Ta5As6 (space group P63/mcm, #193); SevenNet-0 (machine-learned potential); mean atomic volume: 18.1 A^3/atom
BiInBr6, two-dimensional crystal; PBEsol; CBM depth below vacuum: 4.17 eV